First-principles data

The recoil ejection of GeH from the surface of hydrogen-terminated Si<sub>0.5</sub>Ge<sub>0.5</sub> (100) in the 2×1 reconstruction with singly capped dimer atoms (kick 25° from the outward normal at a random open azimuth to the group GeH as a whole, which has 2 Ge-Ge and 1 Ge-Si bonds to the surface and whose Ge lies 1.45 Å below the highest atom, 1.22 nm² cell at 0 K, one trajectory after a recoil of 8.49 eV) was studied in r2SCAN molecular dynamics, where its magnetic moment summed over the atomic spheres of the GeH at 156.62 fs equals 0.35 Bohr magnetons and its magnetic moment summed over the atomic spheres of the GeH at 196.4 fs equals 0.37 Bohr magnetons.